Simulation summary

hexagonal CoNi5 (11-20) surface (P-6m2), d_slab = 7.3 Å by HSE (remark: doubtful: it includes the strain energy of another functional's geometry) => specific surface energy 1.5 J m⁻²
trigonal H6LiRb2Rh (11-20) surface (P-3m1), d_slab = 5.9 Å by DFT-LDA (remark: doubtful: it includes the strain energy of another functional's geometry) => specific surface energy 0.3 J m⁻²
tetragonal Al3FeRh2 (110) surface (P4/mmm), d_slab = 8.3 Å by HISS (remark: doubtful: it includes the strain energy of another functional's geometry) => specific surface energy 1.6 J m⁻²
HfNb2Mo8 (C2/m), (110) surface, 9.3 Å film by HSE (remark: doubtful: it includes the strain energy of another functional's geometry) => specific surface energy 3.3 J m⁻²
tetragonal CeMgSn2 (101) surface (I-42m), d_slab = 13.5 Å by GGA-PBEsol => specific surface energy 1.0 J m⁻²
CaRhGeSi2 (I4mm), (100) surface, 4.2 Å film by WC (remark: doubtful: it includes the strain energy of another functional's geometry) => specific surface energy 1.2 J m⁻²
tetragonal InMg2NaSe4 (100) surface (I-42m), d_slab = 6.2 Å by HSE => specific surface energy 0.6 J m⁻²
BeGeN2 (Pna21), (100) surface, 5.1 Å film by HISS (remark: doubtful: it includes the strain energy of another functional's geometry) => specific surface energy 1.9 J m⁻²
tetragonal SiTaZr (100) surface (P4/nmm), d_slab = 5.7 Å by HISS (remark: doubtful: it includes the strain energy of another functional's geometry) => specific surface energy 2.8 J m⁻²
trigonal HgMgTe2 (11-20) surface (P3m1), d_slab = 6.9 Å by HSE => specific surface energy 0.2 J m⁻²
trigonal Co3FeNi2 (11-20) surface (P3m1), d_slab = 4.9 Å by SevenNet-0 (machine-learned potential) => specific surface energy 2.2 J m⁻²
monoclinic FO3SeY (001) surface (P21/c), d_slab = 7.0 Å by DFT-LDA (remark: doubtful: it includes the strain energy of another functional's geometry) => specific surface energy 0.8 J m⁻²